TaMoSe2Te2 (space group P-6m2), under uniaxial strain of +2.4% in the [1-100] direction by optB88-vdW -> computed E_g 0.0 eV
LaLuO3 (space group C2/m), +0.75% uniaxial strain along [010] by PBE -> longest Lu bond length in the first coordination shell 2.241 angstrom, avg. transverse strain ε_T -0.249 %
PdCrO2 (space group C2/m), under uniaxial strain of -1.5% in the [010] direction by PET-OMat-S (machine-learned potential) (remark: doubtful: it relaxed to a cell whose proportions differ from the given one's by over 8%) -> volume 12 A^3/atom
AuNiBi2 (space group P-3m1) by MACE-MPA-0 (machine-learned potential) -> volume 23 A^3/atom
PbGe2SiO8 (space group C2), under uniaxial strain of +1% in the [100] direction by SevenNet-l3i5 (machine-learned potential) -> volume 17 A^3/atom
Ir2AlSi2 (space group P-3m1) by PW91 -> computed E_g 0.0 eV
HfZrNb2O8 (space group P422) by PBE -> enthalpy of formation -2.9 eV per atom
Be3ZnSe4 (space group P-43m) by r2SCAN -> elastic modulus C44 59.21 GPa, Voigt-Reuss-Hill Poisson ratio ν_VRH 0.242, polycrystalline longitudinal sound velocity 5.505 km s⁻¹, polycrystalline transverse sound velocity 3.209 km s⁻¹, Debye temperature (elastic) 400.4 K